First-principles data

Compound  Space group  System  Functional  Remark  Result
reconstructed a-Al2O3 surface with OH, further modified with 3.6 HCl per nm²  -  recoil ejection of AlCl(OH2) from the surface, kick along the outward normal to the group AlCl(OH2) as a whole, which has 3 Al-O bonds to the surface and whose Al lies 1.47 Å below the highest atom, 1.11 nm² cell at 0 K, one trajectory after a recoil of 10.38 eV  r²SCAN molecular dynamics  may be off, as the trajectory didn't conserve energy well; a learned potential made the glass  potential energy gain after 10.3 fs 1.05 eV; potential energy gain after 22.3 fs 2.73 eV; potential energy gain after 35.8 fs 4.08 eV; potential energy gain after 52.3 fs 5.37 eV; potential energy gain after 71.8 fs 6.36 eV; potential energy gain after 100.3 fs 7.29 eV
gaseous SiH2(nBu)  -  name: butyldihydridosilicon  binary-encounter-Bethe (BEB) theory on G0W0 levels//ωB97X-D3(BJ)  not checked against measurements  total cross section for ionization by electron impact at 70 eV 16.3 Å²; total cross section for ionization by electron impact at 100 eV 15.5 Å²; total cross section for ionization by electron impact at 200 eV 11.9 Å²; total cross section for ionization by electron impact at 500 eV 6.80 Å²; total cross section for ionization by electron impact at 1000 eV 4.07 Å²
Si2N2O  Cmc21  interstitial Pt, in the lowest form on its migration path  r²SCAN  a rival form or path lies close; not checked against measurements  relaxation volume in charge state 0 6.0 Å^3
zinc-blende GaAs  -  Ta_Ga, charge +2, no free-carrier scattering, 1e20 defects/cm³  HSE06 (partly with r²SCAN force constants) + T-matrix and Boltzmann transport  the same calculation in r2SCAN missed its lab check on dopants that give free carriers; from a small supercell, whose images affect the defect strongly  average phonon-defect scattering rate at 0.5 THz due to the mass difference only 0.029 ns⁻¹; average phonon-defect scattering rate at 1 THz due to the mass difference only 0.74 ns⁻¹; average phonon-defect scattering rate at 1.5 THz due to the mass difference only 12 ns⁻¹; average phonon-defect scattering rate at 2 THz due to the mass difference only 64 ns⁻¹; average phonon-defect scattering rate at 3 THz due to the mass difference only 23 ns⁻¹; average phonon-defect scattering rate at 4 THz due to the mass difference only 6.7 ns⁻¹